formula, symmetry, method, result
Cu1 Nb1 Ti1 W1, Pmmm, r2SCAN, electronic DOS in a window of about ±0.2 eV centered on the Fermi energy 0.834 states/eV per atom; average band velocity magnitude at E_F 3.753 10⁵ m/s; orientationally averaged unscreened plasma frequency 5.106 eV; direction-averaged resistivity scaling figure of merit (ρ_0λ) 8.599 10⁻¹⁶ Ω m²
C1 Sn1 Ti2, R3m, RPA@r2SCAN, formation energy -0.74 eV/atom